DFT results

Task: estimate the r2SCAN-D4/SMD//B3LYP-D4 with 12 explicit outer waters result for the aqueous deprotonation reaction [Ba(OH)(H2O)7]⁺ → [Ba(OH)2(H2O)6] + H⁺ (remark: the same calculation in ωB97M-V/SMD missed its lab check; the method's mean absolute error on like measurements is 2.6 log units).
Answer: pKa value at 25 °C 13.0